Calculated properties

CsNaTe in P4/nmm, no. 129, (001) facet / r2SCAN+rVV10 / ionization energy 3.06 eV
Na2ZrO3 in C2/m, (10-1) surface / r²SCAN / ionization energy 5.16 eV
BaCaTi2O6 in Amm2, no. 38, (100) facet / r2SCAN+rVV10 / ionization energy 4.67 eV
CuInSnS4 in P4122, (001) surface / r²SCAN / ionization energy 5.72 eV
CaCuF4 in I4/mcm, no. 140, (112) facet / r2SCAN+U+rVV10 / ionization energy 8.16 eV
K2ZnSnTe4 in I-42m, no. 121, (110) facet / r2SCAN+rVV10 / ionization energy 3.41 eV
chalcopyrite zinc germanium diphosphide, (110) facet / r2SCAN+rVV10 / ionization energy 5.56 eV
CdGaF5 in C2/c, no. 15, (11-2) facet / r²SCAN / ionization energy 9.32 eV